First-principles data

| Crystal | System | Functional | Remark | ¹⁷O Fermi contact term [MHz] | ¹⁷O hyperfine principal value (smallest in magnitude) [MHz] | Principal ¹⁷O HFCC (middle in magnitude) [MHz] | Principal ¹⁷O HFCC (largest in magnitude) [MHz] |
|---|---|---|---|---|---|---|---|
| InGaZnO4 in a low-density amorphous state at 5.53 g/cm³ | O atom (neighbours Ga at 1.82 Å (which has 4 O), Zn at 1.94 Å (4 O), In at 2.07 Å (4 O); 3.28 Å from the defect) at an O vacancy (charge +1; the missing O was bonded to 2 In and 1 Ga; nearest metals Ga at 1.9 Å, In at 1.9 Å, In at 2.5 Å, Zn at 3.2 Å and In at 3.5 Å) | LAK on r2SCAN geometries | not checked against measurements; a learned potential made the glass; this form is never the stable one in HSE06 | -33.3 | -24.2 | -24.3 | -51.4 |